We ran HSE06 on r2SCAN geometries on an O atom (bonded to 2 In and 2 Ga; 3.08 Å from the defect) at interstitial H (charge +1; as a hydroxyl; nearest metals Zn at 2.2 Å, In at 2.6 Å, Ga at 2.7 Å, In at 2.8 Å and Ga at 2.9 Å) in glassy InGaZnO4 (remark: such values missed their lab check; a learned potential made the glass) and found that its NQCC C_Q for ¹⁷O is -2.73 MHz.